First-principles data

LaMg2O6Ta [R-3, rhombohedral], [11-20] axis strained uniaxially by +3%
functional: PBEsol
V/N: 12.9 Å³ per atom